DFT results

Within dielectric-dependent PBE0, a film of Si0.7La0.3O1.85 on 4H-SiC (remark: a learned potential made the glass) is found to have a calculated gate dielectric bandgap of 7.902 eV.
Within a dielectric-dependent hybrid + SOC, the YScO3–LaAlxSc1−xO3 (x = 0.25) heterointerface (substrate: PbTiO3(001)) (remark: this method failed a lab check: barrier for electrons) is found to have a conduction band offset Ec(second layer) − Ec(first layer) of -0.377 eV.
a CaZrO3 (010) (Pnma)/Pd (100) (Fm-3m) stack was studied in r2SCAN+rVV10 (remark: it rests on a soft mode; this method missed its lab check), where its film k-value (static, out-of-plane) equals 47.1.
Within r2SCAN+rVV10, CuAu (101) on top of LaScO3 (100) is found to have a film–substrate separation of 2.05 Å.